Simulation summary

Formula, Symmetry, System, Functional, m_N at the fault-plane nearest site [μ_B], μ(N) far from the fault [μ_B]
C, Fd-3m, "N on C's site at the coherent twin boundary on (111), charge 0, with its carrier, as in a heavily doped crystal", r2SCAN, 0.19, 0.18